DFT results

Formula, System, Method, Remark, Result
gaseous GaBr3(C2H4), name: tribromo(ethylene)gallium, ωB97M-V//ωB97X-D3(BJ), not checked against measurements, vertical ionization energy 10.39 eV; adiabatic ionization energy 9.61 eV; adiabatic electron affinity 2.08 eV; anion vertical detachment energy 3.39 eV
gaseous AlH2(NEtMe2), name: (ethyldimethylamine)dihydridoaluminium, ωB97M-V//ωB97X-D3(BJ), not checked against measurements, vertical ionization energy 5.84 eV; adiabatic ionization energy 4.89 eV; adiabatic electron affinity 0.40 eV; anion vertical detachment energy 0.84 eV
gaseous MoMe(CO), name: carbonyl(methyl)molybdenum, PBE0-D3(BJ)//ωB97X-D3(BJ), not checked against measurements, vertical ionization energy 7.72 eV; adiabatic ionization energy 6.89 eV
gaseous C2H3F, name: fluoroethylene, B2GP-PLYP-D3(BJ)//ωB97X-D3(BJ), -, vertical ionization energy 10.49 eV; adiabatic ionization energy 10.14 eV
gaseous IrO2Br, name: bromodioxoiridium, ωB97M-V//ωB97X-D3(BJ), not checked against measurements, vertical ionization energy 10.43 eV; adiabatic ionization energy 10.27 eV; adiabatic electron affinity 2.74 eV
gaseous [CuH]2, name: copper monohydride dimer, B2GP-PLYP-D3(BJ)//ωB97X-D3(BJ), not checked against measurements; the double hybrid and the other functionals disagree, vertical ionization energy 9.23 eV
gaseous GaMe(O2CH), name: (formato)(methyl)gallium, B2GP-PLYP-D3(BJ)//ωB97X-D3(BJ), not checked against measurements, vertical ionization energy 7.85 eV; adiabatic ionization energy 6.65 eV; vertical electron affinity 0.96 eV; adiabatic electron affinity 1.60 eV; anion vertical detachment energy 2.17 eV
gaseous AlCl(OSiMe3), name: chloro(trimethylsiloxo)aluminium, CCSD(T)//ωB97X-D3(BJ), not checked against measurements, vertical ionization energy 8.39 eV; adiabatic ionization energy (the cation is rearranged) 6.82 eV; vertical electron affinity 1.56 eV; adiabatic electron affinity 2.11 eV; anion vertical detachment energy 2.68 eV
gaseous MoOCl4, name: tetrachlorooxomolybdenum, CCSD(T)//ωB97X-D3(BJ), not checked against measurements, vertical ionization energy 10.90 eV; adiabatic ionization energy 10.20 eV; vertical electron affinity 4.15 eV; adiabatic electron affinity 4.45 eV; anion vertical detachment energy 4.55 eV
gaseous AsH2(OEt), name: ethoxyarsine, PBE0-D3(BJ)//ωB97X-D3(BJ), not checked against measurements, vertical ionization energy 9.94 eV; adiabatic ionization energy 8.92 eV
gaseous Ir(CO)3(NO), name: tricarbonyl(nitrosyl)iridium, r2SCAN-D4//ωB97X-D3(BJ), not checked against measurements, vertical ionization energy 9.04 eV; adiabatic ionization energy 8.56 eV; vertical electron affinity 0.54 eV; adiabatic electron affinity 1.60 eV; anion vertical detachment energy 2.38 eV
gaseous GaH2(NMe2), name: (dimethylamido)dihydridogallium, CCSD(T)//ωB97X-D3(BJ), -, vertical ionization energy 8.42 eV
gaseous GaF3(CO), name: carbonyltrifluorogallium, B2GP-PLYP-D3(BJ)//ωB97X-D3(BJ), not checked against measurements, vertical ionization energy 14.09 eV; vertical electron affinity 0.09 eV; adiabatic electron affinity 1.71 eV; anion vertical detachment energy 2.98 eV
gaseous Co(C2H4), name: (ethylene)cobalt, B2GP-PLYP-D3(BJ)//ωB97X-D3(BJ), not checked against measurements; the double hybrid and the other functionals disagree; a ground state's spin is unsure, vertical ionization energy 5.41 eV
gaseous WO3, name: tungsten trioxide, CCSD(T)//ωB97X-D3(BJ), not checked against measurements, vertical ionization energy 11.40 eV; adiabatic ionization energy 11.07 eV; vertical electron affinity 3.19 eV; adiabatic electron affinity 3.44 eV; anion vertical detachment energy 3.79 eV
gaseous S2, name: disulfur, CCSD(T)//ωB97X-D3(BJ), not checked against measurements, vertical ionization energy 9.33 eV; vertical electron affinity 1.43 eV; anion vertical detachment energy 1.74 eV